Hf2Bi [C2/m], (001) surface / r2SCAN+rVV10 / electron work function: 4.41 eV
calcium dihydrogen diphosphate (CaH2P2O7) [C2/c] / r2SCAN+U, scaled to measurement / Mn²⁺ emission energy (r2SCAN+U): 2.19 eV
B2 RuZr, (1 1 0) facet / RPBE (remark: on (110), nearest to Ru) / activation barrier Ea for dissociating gaseous N2 on the surface, calculated with the RPBE functional: 0.26 eV / RPBE energy barrier for N2 dissociation from the molecularly adsorbed state: 0.74 eV / N2 dissociation TS energy (RPBE): 0.26 eV / RPBE dissociative adsorption energy of N2 (adjacent fragments): -0.26 eV
HfO2: monoclinic HfO2 with 1 C and 2 N added, and 2 O removed, structure 5acec6 / PBEsol / energy difference ΔE with respect to the starting configuration: -3.41 eV
uranyl sulfate (UO2(SO4)) [P-1], (0 0 1) facet / r2SCAN+rVV10 / semi-local DFT ionization potential (IP): 9.10 eV / electron affinity (semilocal DFT): 6.75 eV
Pb2K2O3 [I213] / r2SCAN / formation enthalpy: -1.42 eV/atom
CuAcSi [P-6m2] / r2SCAN / average volume per atom: 23.2 Å^3/atom
HgSnCl6 [R-3] / r2SCAN+rVV10 / formation enthalpy: -1.03 eV/atom